DFT results

| Crystal | Case | Theory | Remark | Energy referenced to the polar Pca21 film [meV per formula unit] |
|---|---|---|---|---|
| Y:HfO$_{2}$ in the antipolar Pbca phase, 6.25 cation% Y, with compensating V_O on 1.56% of O sites | +3% biaxial strain relative to the polar phase's (111) plane, lowest-energy orientation for this phase, one Hf$_{30}$Y$_{2}$O$_{63}$ SQS cell | LDA | not checked against measurements | -3.8 |
| antipolar orthorhombic (Pbca) HfO2 with Be on 3.12% of the cation sites and compensating vacancies on 1.56% of the O sites | clamped to the polar phase's (111) plane at 0% biaxial strain, in its own lowest orientation, one quasi-random Hf31BeO63 cell | PBEsol | not checked against measurements | -9.6 |
| polar orthorhombic (Pca21) Hf0.5Zr0.5O2 with Gd on 12.5% of the cation sites and compensating vacancies on 3.12% of the O sites | clamped to the polar phase's (111) plane at +2% biaxial strain, in its own lowest orientation, one quasi-random Hf14Zr14Gd4O62 cell | PBEsol | not checked against measurements; the polar phase is strongly distorted; the best-oriented polar phase is strongly distorted | 0.0 |
| t-ZrO$_{2}$:Lu (P42/nmc) with 6.25% Lu on the cation sublattice and 1.56% charge-compensating V_O on the O sublattice | +2% biaxial strain relative to the polar phase's (111) plane, lowest-energy orientation for this phase, one Zr$_{30}$Lu$_{2}$O$_{63}$ SQS cell | LDA | the same calculation in r2SCAN+rVV10 missed its lab check | -12.5 |
| Al:HfO$_{2}$ in the antipolar Pbca phase, 12.5 cation% Al, with compensating V_O on 3.12% of O sites | -2% biaxial strain relative to the polar phase's (001) plane, lowest-energy orientation for this phase, one Hf$_{28}$Al$_{4}$O$_{62}$ SQS cell | r2SCAN+rVV10 | not checked against measurements; a more distorted form of the stress-free polar phase is lower | -26.4 |
| P21/c HfO$_{2}$ with 6.25% of the cations replaced by Sc, charge-balanced by O vacancies at 1.56% site concentration | 0% biaxial strain relative to the polar phase's (001) plane, lowest-energy orientation for this phase, one Hf$_{30}$Sc$_{2}$O$_{63}$ SQS cell | LDA | not checked against measurements | -43.6 |
| monoclinic (P21/c) ZrO2 with Ti on 12.5% of the cation sites | clamped to the polar phase's (001) plane at -2% biaxial strain, in its own lowest orientation, one quasi-random Zr28Ti4O64 cell | LDA | not checked against measurements | -37.4 |
| O-deficient t-Hf$_{0.5}$Zr$_{0.5}$O$_{2}$ (P42/nmc) with 3.12% of O sites vacant and uncompensated | +2% biaxial strain relative to the polar phase's (111) plane, lowest-energy orientation for this phase, one Hf$_{16}$Zr$_{16}$O$_{62}$ SQS cell | r2SCAN | the same calculation in r2SCAN+rVV10 missed its lab check; the tetragonal cell is distorted, and is tetragonal only on average | 22.0 |
| monoclinic P21/c Hf$_{0.5}$Zr$_{0.5}$O$_{2}$ | +2% biaxial strain relative to the polar phase's (101) plane, lowest-energy orientation for this phase, one Hf$_{16}$Zr$_{16}$O$_{64}$ SQS cell | r2SCAN | not checked against measurements | 13.6 |
| Ba:HfO$_{2}$ in the antipolar Pbca phase, 6.25 cation% Ba, with compensating V_O on 3.12% of O sites | +2% biaxial strain relative to the polar phase's (111) plane, lowest-energy orientation for this phase, one Hf$_{30}$Ba$_{2}$O$_{62}$ SQS cell | r2SCAN | not checked against measurements | -9.4 |
| tetragonal (P42/nmc) HfO2 with Y on 12.5% of the cation sites and compensating vacancies on 3.12% of the O sites | clamped to the polar phase's (001) plane at 0% biaxial strain, in its own lowest orientation, one quasi-random Hf28Y4O62 cell | HSE06 on r2SCAN+rVV10 geometries | the same calculation in r2SCAN+rVV10 missed its lab check; the tetragonal cell is distorted, and is tetragonal only on average | 6.8 |
| non-polar orthorhombic (Pbcn) HfO2 with Ce on 12.5% of the cation sites | clamped to the polar phase's (001) plane at -2% biaxial strain, in its own lowest orientation, one quasi-random Hf28Ce4O64 cell | r2SCAN | not checked against measurements | -9.0 |
| ZrO$_{2}$ (polar orthorhombic Pca2₁) doped with Al on 12.5% of the cation sublattice and charge-balanced by vacancies on 3.12% of O sites | 0% biaxial strain relative to the polar phase's (111) plane, lowest-energy orientation for this phase, one Zr$_{28}$Al$_{4}$O$_{62}$ SQS cell | HSE06 on r2SCAN+rVV10 geometries | not checked against measurements; the polar phase is strongly distorted; the best-oriented polar phase is strongly distorted | 0.0 |
| polar orthorhombic (Pca21) Hf0.5Zr0.5O2 with Er on 6.25% of the cation sites and compensating vacancies on 1.56% of the O sites | clamped to the polar phase's (111) plane at 0% biaxial strain, in its own lowest orientation, one quasi-random Hf15Zr15Er2O63 cell | r2SCAN+rVV10 | not checked against measurements | 0.0 |
| yttrium and tantalum co-doped tetragonal-phase Hf$_{0.5}$Zr$_{0.5}$O$_{2}$ (P42/nmc), at 6.25% and 6.25% of cation sites, respectively | -2% biaxial strain relative to the polar phase's (001) plane, lowest-energy orientation for this phase, one Hf$_{14}$Zr$_{14}$Y$_{2}$Ta$_{2}$O$_{64}$ SQS cell | r2SCAN | the same calculation in r2SCAN+rVV10 missed its lab check; the tetragonal cell has distorted in this method | 18.4 |
| P21/c ZrO$_{2}$ with 6.25% of the cations replaced by Ba, charge-balanced by O vacancies at 3.12% site concentration | -2% biaxial strain relative to the polar phase's (001) plane, lowest-energy orientation for this phase, one Zr$_{30}$Ba$_{2}$O$_{62}$ SQS cell | PBEsol | not checked against measurements | -17.6 |